First-principles data

With r²SCAN, we obtain for cubic K7LiS4 in #215 (remark: doubtful: it includes the strain energy of another functional's geometry) an energy relative to the composition-weighted average of Li2S and K2S in their Fm-3m forms of 75.31 meV/atom.